DFT results

CuZn2P2O8 [P-1] | PBEsol | directionally averaged hole effective mass (harmonic mean) 2.609 m₀ | highest spin moment of any atom 0.616 Bohr magnetons
B7N3P3As [Imm2] | r2SCAN | directionally averaged hole effective mass (harmonic mean) 0.321 m₀
PbMgS2 [I-42d] | WC | directionally averaged hole effective mass (harmonic mean) 0.793 m₀
CdPbCl6 [R-3] | optB86b-vdW (remark: doubtful) | directionally averaged hole effective mass (harmonic mean) 2.251 m₀